Computed values

According to DFT-r2SCAN, NaCaNbO4 (Cmcm) has a VB1–VB2 splitting of 0.21 eV. At the DFT-r2SCAN level, PbZrO3 (Imma) shows a VB1–VB2 splitting of 0.80 eV. According to r2SCAN+rVV10, CsNa2LiCl4 (Cmcm) has a VB1–VB2 splitting of 0.01 eV. According to r2SCAN+rVV10, Cl8Mg3Tl2 (No. 12) has a VB1–VB2 splitting of 0.35 eV. According to r2SCAN+rVV10, Br4CaFr2 (No. 139) has a VB1–VB2 splitting of 0.00 eV. According to r2SCAN+rVV10, LaNa2ScTe4 (No. 10) has a VB1–VB2 splitting of 0.00 eV. According to r2SCAN+rVV10, At2SnSr3 (No. 71) has a VB1–VB2 splitting of 0.65 eV. At the DFT-r2SCAN level, P2S7Zn2 (No. 5) shows a VB1–VB2 splitting of 0.21 eV. According to DFT-r2SCAN, AgGaS3Zn (No. 8) has a VB1–VB2 splitting of 0.49 eV. According to DFT-r2SCAN, CaO6SnY2 (No. 148) has a VB1–VB2 splitting of 0.15 eV. According to r2SCAN+rVV10, Br3NbTe (No. 13) has a VB1–VB2 splitting of 0.03 eV. According to r2SCAN+rVV10, KNbS4 (C2/c) has a VB1–VB2 splitting of 0.11 eV. According to r2SCAN+rVV10, C9H20LiN3O2S (No. 2) has a VB1–VB2 splitting of 0.11 eV. According to DFT-r2SCAN, ClF3H2K6 (No. 12) has a VB1–VB2 splitting of 0.01 eV. At the r2SCAN+rVV10 level, C19H14Cl2O2 (No. 2) shows a VB1–VB2 splitting of 0.01 eV. According to r2SCAN+rVV10, K2PbS4Th (No. 10) has a VB1–VB2 splitting of 0.73 eV.